## Sc-Ag-Au-Zn compound ScAgAu2Zn2 in P-3m1
r2SCAN meta-GGA results
Sc 3d orbital occupancy per atom: 2.0
centroid of the occupied Sc 3d PDOS (EF = 0): -2.36 eV
Ag 4d orbital occupancy per atom: 9.8
centroid of the occupied Ag 4d PDOS (EF = 0): -5.06 eV
Au 5d orbital occupancy per atom: 9.7
centroid of the occupied Au 5d PDOS (EF = 0): -5.04 eV

## thallium gold tin telluride TlAuSnTe2 in P2/c
r2SCAN+rVV10 results
D(EF) with spin-orbit interaction: 0.07 per eV per atom